{"formula": "interstitial C at the asymmetric 35.4° grain boundary (1 -4 1)/(-11 -4 5) (Σ27) in fcc Ir", "case": "site ranked 2 of 148 from the most stable by a learned potential, 1.06 solute atoms per nm²", "xc": "r2SCAN + Landauer transport", "remark": "this method missed its lab check on pure metals' clean boundaries", "impurity-induced excess boundary resistance (resistance × area) [fΩ m²]": 0.035, "RA [fΩ m²]": 0.657, "mean electron reflectivity seen from the (1 -4 1) grain [%]": 57.6, "mean electron reflectivity seen from the (-11 -4 5) grain [%]": 56.8, "G/A (Landauer) [×10¹⁵ S/m²]": 0.8710}
{"formula": "Zn-decorated Σ9 (114)[1-10] symmetric tilt grain boundary in bcc W", "case": "replacing W, 1.17 solute atoms per nm²", "xc": "LAK + Landauer transport", "remark": "the same calculation in r2SCAN missed its lab check on pure metals' clean boundaries; may not be converged", "impurity-induced excess boundary resistance (resistance × area) [fΩ m²]": 0.040, "RA [fΩ m²]": 1.58, "average probability of electron reflection [%]": 54.8, "G/A (Landauer) [×10¹⁵ S/m²]": 0.3464}
{"formula": "Ni substituting for Sc at the Σ3 (112)[1-10] symmetric tilt grain boundary in L12 Al3Sc", "case": "1.22 solute atoms per nm²", "xc": "LAK + Landauer transport", "remark": "the same calculation in r2SCAN missed its lab check on pure metals' clean boundaries; may not be converged", "impurity-induced excess boundary resistance (resistance × area) [fΩ m²]": 0.24, "RA [fΩ m²]": 2.02, "average probability of electron reflection [%]": 53.1, "G/A (Landauer) [×10¹⁵ S/m²]": 0.2631}
{"formula": "Mo substituting for Ni at the (101) twin boundary in MnP-type NiSi", "case": "0.99 solute atoms per nm²", "xc": "LDA + Landauer transport", "remark": "the same calculation in r2SCAN missed its lab check on pure metals' clean boundaries; a lower structure may exist; what a magnetic solute adds depends strongly on the functional; the functionals differ on the solute's moment; may not be converged; its magnetic state is unsure", "impurity-induced excess boundary resistance (resistance × area) [fΩ m²]": 0.12, "RA [fΩ m²]": 1.70, "average probability of electron reflection [%]": 51.9, "G/A (Landauer) [×10¹⁵ S/m²]": 0.3055}